Computed values

MoWCo3 (space group Cc) by PET-OMat-S (machine-learned potential) -> E_f 0.1 eV per atom
MgZn2 (space group C2/c), +0.5% biaxial strain in the (001) plane by DFT-r2SCAN -> maximum first-shell bond length around zinc 3.129 Å